Formula & Symmetry & System & Method & Remark & Result \\
\hline
ZrNbMn$_{4}$ & P$\bar{3}$m1, trigonal & - & MS1 & doubtful & electron spin polarization in an energy window around E$_{F}$ -17.00 %; largest atomic spin magnetic moment 3.000 Bohr magnetons \\
HfZr$_{3}$O$_{8}$ & C222, orthorhombic & Nb dopant on a Zr site (Nb$_{\mathrm{Zr}}$) (site 1 of 2), site fraction 1/12 & r2SCAN & - & unit-cell parameter a 5.670 Å; unit-cell parameter b 10.61 Å; c-axis lattice parameter 5.670 Å; average nearest-neighbor distance at the 6-coordinate dopant site 2.060 Å; ΔV$_{atom}$/V$_{atom}$ -0.387 % \\